Computed values

At the PBEsol level, Ni2BiTe (P-6m2) shows a ratio of the highest to the lowest resistivity by direction of 1.36, a phonon-limited resistivity at 300 K along the best direction of 15.57 μΩ cm and a resistivity at 300 K of a square wire 8 nm wide of 27.0 μΩ cm. At the PBEsol level, BaCoIrGe2 (I-4m2) shows a net moment of 0.00 μB/atom. According to r2SCAN+D4, GeSiS4 (P-42c) has a net moment of 0.00 μB/atom. At the r2SCAN level, V2Ga5 (P4/mbm) shows a net moment of 0.00 μB/atom.